formula & space group & system & theory & remark & electron affinity [eV] & experiment \\
\hline
rhombohedral BiAlO3 & R3c & (11-20) surface, 8.1 Å film & PBEsol & - & 2.5 & - \\
CuBiSCl2(100) & No. 63 & film 8.0 angstroms in thickness & PBE & - & 4.4 & - \\
BiSbSe2Te & - & 2D sheet & r2SCAN & - & 4.6 & - \\
Pb2SSe & P4/mmm & (110) surface, 12.0 Å film & LDA & - & 3.6 & - \\
Ge2SSe & No. 11 & 2D sheet, 1L nanosheet & rev-vdW-DF2 & - & 3.5 & - \\
LiZnP & F-43m & (110) surface, 18.3 Å film & r2SCAN+D3(BJ) & - & 2.8 & - \\
Al4PAs3(010) & No. 8 & film 9.9 angstroms in thickness & rSCAN & - & 3.8 & - \\
chromium niobate(110) & No. 109 & film 7.0 angstroms in thickness & PBE & - & 5.3 & - \\
Ga2TeSe & No. 186 & 2D sheet, layer count 2 & LDA & doubtful & 4.7 & - \\
Si4H & - & 2D sheet, outermost H replaced by F & PBEsol & - & 5.9 & - \\
rhombohedral bismuth selenide & - & 2D sheet, layer count 2 & PBE+D3(BJ) & - & 5.1 & - \\
Ge2Sb4SeTe7 & No. 8 & 2D sheet, 1L nanosheet & HSE06@PBE & doubtful & 4.1 & - \\
Ag2GeS3 & Cmc21 & (010) surface, 10.6 Å film & HSE06@PBE & - & 4.4 & - \\
β-cesium chloride(001) & - & film 3.4 angstroms in thickness & r2SCAN+D3(BJ) & - & 0.7 & - \\
Al4GeO8(001) & No. 12 & film 15.2 angstroms in thickness & LDA & - & 4.8 & - \\
In3GaSb4 (indium gallium antimonide) & No. 8 & (010) facet, film 6.9 angstroms in thickness & r2SCAN & - & 4.4 & - \\
HfSn2SSe5 & No. 8 & 2D sheet, 1L nanosheet & r2SCAN+D3(BJ) & - & 5.5 & - \\
Sb2Se3 & Pnma & sheet, 4 layers & PBE+D3(BJ) & - & 4.2 & Sb2Se3 (Pnma): electron affinity = 4.15 eV \\
Ga2AlSb3 (gallium aluminum antimonide) & No. 44 & (100) facet, film 6.5 angstroms in thickness & HSE06 & - & 4.7 & - \\
zinc-blende gallium nitride(110) & - & film 8.0 angstroms in thickness & r2SCAN & - & 4.2 & GaN (wurtzite, P63mc): electron affinity = 4.1 eV (298 K) \\
Mg2AsI(11-20) & No. 156 & film 6.2 angstroms in thickness & SCAN & - & 3.8 & - \\
yttrium oxytelluride(100) & No. 139 & film 3.9 angstroms in thickness & PBEsol & - & 3.2 & - \\
In3Ga3Se2STe3 & - & 2D sheet & PBE & doubtful & 4.4 & - \\
BaPI & Cc & (010) surface, 12.7 Å film & PBE0@PBE & doubtful: the cells may differ in a second way, such as a distortion that only some of them made, so their differences needn't come from the stated change & 3.4 & - \\
CdZnSe2 & R3m & (11-20) surface, 4.1 Å film & HSE06@PBE & - & 3.4 & - \\
InAlAsSb(11-20) & No. 156 & film 6.5 angstroms in thickness & r2SCAN & - & 4.3 & - \\
In3PAsSb(11-20) & No. 156 & film 6.6 angstroms in thickness & PBE & - & 4.4 & - \\
InY2AlN4 (indium yttrium aluminum nitride) & No. 156 & (11-20) facet, film 9.0 angstroms in thickness & RPBE & - & 2.1 & - \\
PZT 50/50(010) & No. 38 & film 12.0 angstroms in thickness & BLYP & - & 2.6 & - \\
tetragonal silver iodide & - & 2D sheet, layer count 2 & PBE+D3(BJ) & - & 3.9 & - \\
IrSbTe(010) & No. 29 & film 12.8 angstroms in thickness & PBEsol & - & 4.6 & - \\
anatase-type zirconia(110) & - & film 7.1 angstroms in thickness & HSE06@PBE & - & 1.9 & ZrO2 (phase not stated): electron affinity = 2.07 eV \\